Simulation summary

| formula | space group | functional | result |
|---|---|---|---|
| monoclinic Na8P2S | No. 12 | DFT (r2SCAN) | average Na Bader charge 0.79 e; average P Bader charge -2.29 e; average S Bader charge -1.72 e |
| SrEu(CN2)I2 | Cm | r2SCAN shifted to the HSE06 gap | optical absorption edge at 1 μm⁻¹ (direct transitions only) 3.29 eV; theoretical offset of the absorption onset above the band gap 0.09 eV; optical absorption edge at 10 μm⁻¹ (direct transitions only) 3.52 eV; direct contribution to the absorption coefficient at 589 nm 0.00 per μm; ideal solar conversion efficiency of a 0.5 micron thick PV cell without phonon-assisted absorption 2.3 % |
| hexagonal ZnCuZr | No. 187 | DFT (r2SCAN) | ħω_p (intraband, unscreened) 4.85 eV; unscreened plasma energy (minimum over polarisation directions) 3.31 eV; lowest bulk plasmon energy 14.96 eV; LSPR quality factor −ε′/ε″ (λ = 633 nm) 0.41; opaque-surface solar absorptance α_sol 38 %; visible transmittance T_vis at a film thickness of 10 nm 21 % |
| orthorhombic Cu2OF2 | No. 70 | r2SCAN+U | n(Cu 3d) per atom summed over filled states 9.2; centroid of the occupied Cu 3d PDOS (E_VBM = 0) -3.26 eV; n(O 2p) per atom summed over filled states 5.2; centroid of the occupied O 2p PDOS (E_VBM = 0) -3.02 eV; n(F 2p) per atom summed over filled states 5.7; centroid of the occupied F 2p PDOS (E_VBM = 0) -3.52 eV |
| tetragonal TiBa4P4 | No. 137 | r2SCAN+rVV10 | ΔHf -1.30 eV per atom |
| monoclinic Sn9Mg2O13 | No. 12 | DFT (r2SCAN) | average volume of magnesium atoms by Bader partitioning 4.8 Å3; average volume of tin atoms by Bader partitioning 18.9 Å3; average volume of oxygen atoms by Bader partitioning 14.1 Å3 |
| orthorhombic Al4NiCoY2 | No. 38 | DFT (r2SCAN) | Y-4d N(EF) per eV per Y atom 0.80; Co-3d N(EF) per eV per Co atom 0.91; Ni-3d N(EF) per eV per Ni atom 0.34; Al-3p N(EF) per eV per Al atom 0.38 |
| tetragonal GdCeO2Te | No. 107 | DFT (r2SCAN) | average Ce Bader charge 1.98 e; average Gd Bader charge 2.04 e; average O Bader charge -1.35 e; average Te Bader charge -1.31 e |